When TiMoCo3Pt3 (P-4m2, No. 115) (under biaxial strain of -1.5% in the (001) plane) is calculated with DFT-PBEsol, the magnetic moment is 0.34 μB/atom.
We ran DFT-r2SCAN on Mn2B2Sn (Cmmm, No. 65) and found that its magnetic moment is 0.81 μB/atom.
We ran rev-vdW-DF2 on a nanosheet of chromium thiophosphate and found that its magnetic moment is 0.50 μB/atom.
We ran DFT (LDA) on TiNiCo2 (P4/mmm, No. 123) and found that its magnetic moment is 0.40 μB/atom.
We ran DFT-r2SCAN on pentavanadium octasulfide (C2/m, No. 12) (under biaxial strain of +1% in the (100) plane) and found that its magnetic moment is 0.69 μB/atom.
We ran DFT-HSE06 on SrCo3O4 (Cmmm, No. 65) and found that its magnetic moment is 0.62 μB/atom.
When V2Pd2GeSi (Pmc21, No. 26) (at the lattice parameters of Ta2Pd2GeSi) is calculated with DFT-PBEsol, the magnetic moment is 0.30 μB/atom.
We ran DFT-r2SCAN on VMo3S7Se (P3m1, No. 156) (at the lattice parameters of NbMo3S7Se) and found that its magnetic moment is 0.08 μB/atom.
When MnPd10 (C2/m) is calculated with DFT-PBEsol, the magnetic moment is 0.45 μB/atom.
We ran DFT-PBEsol on FeNi6 (R-3m, No. 166) and found that its magnetic moment is 0.88 μB/atom.
We ran DFT-r2SCAN on ordered PuAs0.75P0.25 (Pm-3m, No. 221) (under biaxial strain of +1% in the (001) plane) (remark: doubtful: the cells may be in different spin or electronic states, so their differences needn't come from the stated change) and found that its magnetic moment is 2.50 μB/atom.
We ran DFT (LDA) on iridium tetrafluoride (Fdd2, No. 43) and found that its magnetic moment is 0.20 μB/atom.
When WMn2B4 (Immm, No. 71) (under biaxial strain of +4.5% in the (010) plane) is calculated with MS-PBEl, the magnetic moment is 0.56 μB/atom.
When MnCo2PtNi4 (P4/mmm, No. 123) is calculated with PBEsol+SOC, the magnetic moment is 1.07 μB/atom.
We ran DFT-HSE06 on CoNi4Ru2Al4 (P3m1, No. 156) (+2.25% [11-20]/[1-100] shear strain) and found that its magnetic moment is 0.44 μB/atom.
We ran DFT-r2SCAN on SmHO2 (P21/m, No. 11) and found that its magnetic moment is 1.25 μB/atom.
We ran r²SCAN+rVV10 on α-MoCl4 (C2/m) (on the lattice of NbCl4) (remark: doubtful: the cells may be in different spin or electronic states, so their differences needn't come from the stated change) and found that its magnetic moment is 0.20 μB/atom.
When B2 MnPd (Pm-3m) (-3% biaxial strain in the (111) plane, other dimensions held) is calculated with DFT-PBEsol (remark: not the ground state), the magnetic moment is 2.15 μB/atom.
We ran DFT-r2SCAN on Fe6PtPdNi2 (P4mm, No. 99) (ε_biax = -4.5% in the (001) plane, all other strains zero) and found that its magnetic moment is 1.86 μB/atom.
We ran DFT-r2SCAN on FeCo5Pd (R3m, No. 160) (uniaxially strained by -2.4% along [11-20], zero transverse strain) and found that its magnetic moment is 1.72 μB/atom.
When C6H8Cl6Cu2N4 (P-1, No. 2) (under biaxial strain of -2.4% in the (001) plane) is calculated with M11 (remark: not the ground state), the magnetic moment is 0.08 μB/atom.
When Fe7Ni (Pmmm) (-1% biaxial strain in the (100) plane) is calculated with DFT-PBEsol, the magnetic moment is 2.12 μB/atom.
When Co3CuAl3 (R3m, No. 160) (uniaxially strained by +3% along [0001], zero transverse strain) is calculated with DFT-PBEsol (remark: doubtful), the magnetic moment is 0.34 μB/atom.
When cobalt(II) oxide (F-43m, No. 216) (noncollinear tetrahedral spin configuration) is calculated with DFT-r2SCAN, the magnetic moment is 0.00 μB/atom.
When CsCl-type cobalt monosilicide (under biaxial strain of -4.5% in the (001) plane) is calculated with DFT-r2SCAN, the magnetic moment is 0.30 μB/atom.
When Mn2N (Pnnm) (+2% biaxial strain in the (001) plane, other dimensions held) is calculated with DFT-r2SCAN, the magnetic moment is 1.73 μB/atom.
When MnGe3S4 (Pmmm) is calculated with DFT-PBEsol (remark: not the ground state), the magnetic moment is 0.62 μB/atom.
When ZrPt5Co2 (I4/mmm, No. 139) is calculated with DFT (LDA), the magnetic moment is 0.56 μB/atom.
When Ag4Fe2Sn2Se7S (Pm, No. 6) (under 2 GPa pressure) is calculated with OFR2, the magnetic moment is 0.00 μB/atom.
When MoTlOF2 (P4/mmm, No. 123) (P4/mmm ordered phase) is calculated with LDA (VWN), the magnetic moment is 0.00 μB/atom.
We ran v2-sregTM on Cr2Co3Sn2 (R3m) and found that its magnetic moment is 0.72 μB/atom.
We ran DFT-r2SCAN on Fe2CoNi4 (Imm2, No. 44) (at the lattice parameters of Fe2PtNi4) and found that its magnetic moment is 1.53 μB/atom.